Simulation summary

At the ωB97M-V//r2SCAN+rVV10 level, SiH3(NiPr2) precursor or reactant on an unpassivated monoclinic HfO2(001) surface (non-dissociative adsorption, θ = 0.95 nm⁻²) (remark: not checked against measurements; the surface is metastable, as it has a lower form; at best metastable, as a reacted form is lower in r2SCAN+rVV10; a bond of the surface opens) shows an energy of adsorption, negative when adsorption is favorable of -2.24 eV.
According to optB88-vdW//rev-vdW-DF2, Al(CH3)I2 adsorbate on Al/Cu-terminated θ-phase CuAl2(101) (remark: the same calculation in rev-vdW-DF2 missed its lab check; some starts fell apart, so it may be short-lived) has an Ead (negative = bound) of -1.71 eV and an E_form using solid Al and CH4, HI and H2 gases as references of -3.22 eV.
According to optB88-vdW//rev-vdW-DF2, SiHCl3 on Ni-terminated δ-Ni2Si(100) (b < a < c setting) with 2.9 PF3 nm⁻² preadsorbed (in-plane cell area 1.05 nm²) (remark: the same calculation in rev-vdW-DF2 missed its lab check on clean surfaces; the layer rearranges into a higher form than its reference, and a lower one may exist; an adsorbed state may be short-lived; it may split as it lands) has an Ead (negative = bound) of -1.31 eV and a change in adsorption energy relative to the clean surface (positive = weaker binding) of 0.21 eV.
At the rev-vdW-DF2//r2SCAN+rVV10 level, GaMe3 adsorbed on GaN(10-10), with one OH on each top Ga and one H on each top N (non-dissociative adsorption, θ = 1.01 nm⁻²) (remark: not checked against measurements) shows an energy of adsorption, negative when adsorption is favorable of -0.80 eV.
At the RPBE level, C2H4 adsorbed on bare Cu(100) (coverage 0.99 per nm², intact) (remark: the same calculation in r2SCAN+rVV10 missed its lab check) shows an energy of adsorption, negative when adsorption is favorable of 0.01 eV.
At the RPBE//rev-vdW-DF2 level, SiH3CH3 adsorbed on Co/Si-terminated CoSi(100) precovered with 6.8 CH3 per nm² (1.17 nm² cell) (remark: the same calculation in rev-vdW-DF2 missed its lab check on clean surfaces) shows an Ead (negative = bound) of 0.67 eV.
At the optB88-vdW//rev-vdW-DF2 level, TaI5 adsorbed on a silicon-terminated TaSi2(10-12) slab precovered with 7.9 chlorine atoms per nm² (in-plane cell area 1.53 nm²) (remark: the same calculation in rev-vdW-DF2 missed its lab check on clean surfaces; the surface itself rearranges; the layer rearranges into a lower form than its reference; an adsorbed state may be short-lived; may include a further rebuilding of the surface) shows an Ead (negative = bound) of -0.80 eV.
According to HSE06-D3//r2SCAN+rVV10, CO precursor or reactant on an unpassivated monoclinic WO3(001) surface (non-dissociative adsorption, θ = 0.92 nm⁻²) has an energy of adsorption, negative when adsorption is favorable of -0.55 eV.
According to ωB97M-V//r2SCAN+rVV10, MgCp2 adsorbed on bare Cu2O(111) (non-dissociative adsorption, θ = 0.81 nm⁻²) (remark: not checked against measurements; partly dissociated, with a bond stretched by over 18%; a bond of the surface opens) has an energy of adsorption, negative when adsorption is favorable of -2.25 eV.
At the r2SCAN+rVV10 level, CH3CH2SH on pristine IrO2(110) (non-dissociative adsorption, θ = 0.83 nm⁻²) (remark: this method missed its lab check; the thin slab distorts; at best metastable, as a reacted form is lower in r2SCAN+rVV10) shows an energy of adsorption, negative when adsorption is favorable of -3.07 eV.
At the r2SCAN+rVV10//rev-vdW-DF2 level, AlCl2F* on Al/Ir-terminated IrAl(110) precovered with 11.7 F*/nm² (in-plane cell area 1.02 nm²) (remark: the same calculation in rev-vdW-DF2 missed its lab check on clean surfaces; the surface itself rearranges; an adsorbed state may be short-lived; the layer has a lower arrangement that the search missed; may include a further rebuilding of the surface) shows an Ead (negative = bound) of -2.22 eV.
According to rev-vdW-DF2//r2SCAN+rVV10, ruthenocene adsorbed on bare InAs (110) (non-dissociative adsorption, θ = 0.64 nm⁻²) (remark: the same calculation in r2SCAN+rVV10 missed its lab check) has an energy of adsorption, negative when adsorption is favorable of -0.60 eV.
At the RPBE//rev-vdW-DF2 level, atomic Br on tetragonal-phase WSi2(112), Si termination, precovered by 6.4 Br per nm² (in-plane cell area 1.24 nm²) (remark: the same calculation in rev-vdW-DF2 missed its lab check on clean surfaces; the surface itself rearranges; the layer rearranges into a higher form than its reference, and a lower one may exist; the layer has a lower arrangement that the search missed) shows an Ead (negative = bound) of -1.80 eV and a change in adsorption energy relative to the clean surface (positive = weaker binding) of 1.12 eV.
At the RPBE//rev-vdW-DF2 level, HCHO(ads) on Cl-precovered Rh(111) with an Cl areal density of 6.0 × 10^14 cm⁻² (in-plane cell area 1.01 nm²) (remark: the same calculation in rev-vdW-DF2 missed its lab check on clean surfaces) shows an Ead (negative = bound) of 0.03 eV and a change in adsorption energy relative to the clean surface (positive = weaker binding) of 0.37 eV.
At the RPBE//rev-vdW-DF2 level, SiH4 adsorbed on Mo(110) precovered with 2.3 acac per nm² (1.75 nm² cell, acac: acetylacetonate) (remark: the same calculation in rev-vdW-DF2 missed its lab check on clean surfaces; an adsorbed state may be short-lived; it may split as it lands; the layer has a lower arrangement that the search missed) shows an Ead (negative = bound) of -1.27 eV.
At the rev-vdW-DF2//r2SCAN+rVV10 level, HNMe2 adsorbed on AlN(0001), with three F for every four top Al atoms (non-dissociative adsorption, θ = 1.00 nm⁻²) (remark: not checked against measurements; the slab has an unscreened polarization field; a bond of the surface opens) shows an energy of adsorption, negative when adsorption is favorable of -2.28 eV.
According to vdW-DF2, GaMe3 adsorbed on bare WC(0001), ending in W (non-dissociative adsorption, θ = 1.14 nm⁻²) (remark: the same calculation in r2SCAN+rVV10 missed its lab check; at best metastable, as a reacted form is lower in r2SCAN+rVV10) has an energy of adsorption, negative when adsorption is favorable of -0.90 eV.
According to HSE06-D3//r2SCAN+rVV10, CHF3 adsorbed on fluorinated bixbyite Y2O3(111), with 3.1 bridging F per nm² (coverage 0.52 per nm², intact) (remark: not checked against measurements) has an energy of adsorption, negative when adsorption is favorable of -0.58 eV.
At the HSE06-D3//r2SCAN+rVV10 level, SiHMe3 adsorbed on Si0.5Ge0.5(100), with OH on each dimer's Si and H on its Ge, on alternate sides of the row (non-dissociative adsorption, θ = 0.82 nm⁻²) (remark: not checked against measurements; one random arrangement of the alloy; at best metastable, as a reacted form is lower in r2SCAN+rVV10) shows an energy of adsorption, negative when adsorption is favorable of -0.46 eV.
At the HSE06-D3//r2SCAN+rVV10 level, WF6 adsorbate on a substrate-free MoSe2 monolayer (non-dissociative adsorption, θ = 0.66 nm⁻²) (remark: not checked against measurements) shows an energy of adsorption, negative when adsorption is favorable of -0.45 eV.
At the RPBE//rev-vdW-DF2 level, Al(C2H5)F2 surface species on a NiAl(100) slab with aluminum termination (remark: the same calculation in rev-vdW-DF2 missed its lab check) shows an Ead (negative = bound) of -1.83 eV and an E_form using solid Al and CH4, HF and H2 gases as references of -2.77 eV.
According to RPBE//rev-vdW-DF2, atomic I adsorbed on Ni/Si-terminated NiSi(111) precovered with 1.9 acac per nm² (1.54 nm² cell, acac: acetylacetonate) (remark: the same calculation in rev-vdW-DF2 missed its lab check on clean surfaces) has an Ead (negative = bound) of -2.18 eV.
At the RPBE-D3//r2SCAN+rVV10 level, CF2 on the α-cristobalite SiO2(101) facet with 4.9 Si–H bonds per nm² (non-dissociative adsorption, θ = 0.61 nm⁻²) (remark: not checked against measurements; at best metastable, as a reacted form is lower in r2SCAN+rVV10) shows an energy of adsorption, negative when adsorption is favorable of -0.11 eV.
According to rev-vdW-DF2//r2SCAN+rVV10, GeH4/chlorinated rutile-TiO2(110) (Cl_t 2.6 nm⁻², Cl_br 2.6 nm⁻²) (non-dissociative adsorption, θ = 0.87 nm⁻²) (remark: not checked against measurements; depends on the slab's thickness; at best metastable, as a reacted form is lower in r2SCAN+rVV10) has an energy of adsorption, negative when adsorption is favorable of -0.48 eV.
At the r2SCAN+rVV10 level, SiMe3(NHSiMe3) adsorbed on a free monolayer of WSe2 (non-dissociative adsorption, θ = 0.66 nm⁻²) (remark: not checked against measurements) shows an energy of adsorption, negative when adsorption is favorable of -0.53 eV.
At the r2SCAN+rVV10//rev-vdW-DF2 level, NH3 adsorbed on Ru(10-15) precovered with 2,3-dimethylbutadiene at 1.2 molecules per nm² (1.69 nm² cell, dmbd: 2,3-dimethylbutadiene) (remark: the same calculation in rev-vdW-DF2 missed its lab check on clean surfaces) shows an Ead (negative = bound) of -1.33 eV.
According to vdW-DF2, octafluorocyclobutane adsorbed on bare TiN(111), ending in Ti (coverage 1.08 per nm², intact) (remark: the same calculation in r2SCAN+rVV10 missed its lab check; at best metastable, as a reacted form is lower in r2SCAN+rVV10) has an energy of adsorption, negative when adsorption is favorable of -0.28 eV.
According to RPBE//rev-vdW-DF2, SiH3CH3 adsorbed on Si-terminated IrSi(011) (axes b < a < c) precovered with 4.4 PF3 per nm² (1.57 nm² cell) (remark: the same calculation in rev-vdW-DF2 missed its lab check on clean surfaces) has an Ead (negative = bound) of 0.15 eV.
According to r2SCAN+rVV10, EtOH adsorbed on hydroxylated MgO(111), with 13.1 bridging OH per nm² (non-dissociative adsorption, θ = 1.09 nm⁻²) (remark: not checked against measurements) has an energy of adsorption, negative when adsorption is favorable of -0.65 eV.
According to HSE06-D3//r2SCAN+rVV10, O3 bound to hydroxylated monoclinic ZrO2(001), areal density of bridging OH 7.5/nm² (non-dissociative adsorption, θ = 0.93 nm⁻²) (remark: not checked against measurements) has an energy of adsorption, negative when adsorption is favorable of -0.30 eV.
According to r2SCAN+rVV10//rev-vdW-DF2, SiBr4 on Si-terminated Mo3Si(110) with 11.8 preadsorbed Si atoms per nm² (in-plane cell area 1.35 nm²) (remark: the same calculation in rev-vdW-DF2 missed its lab check on clean surfaces) has an Ead (negative = bound) of -0.58 eV.
According to rev-vdW-DF2, AlH2(CH3) adsorbate on Al/Cu-terminated η2-CuAl(001) slab (axes b < c < a) (remark: this method missed its lab check) has an Ead (negative = bound) of -2.22 eV and a formation energy referenced to solid Al and gas-phase CH4 and H2 of -0.64 eV.